Computed values

Formula & Space group & Method & Remark & Energy of mixing from Ag6GeSO8 and Ag6SnSO8 in the I41/amd structure [meV/atom] \\
\hline
Ag$_{12}$SnGeS$_{2}$O$_{16}$ & I-4m2 & HSE06 & doubtful: it includes the strain energy of another functional's geometry & 0.545 \\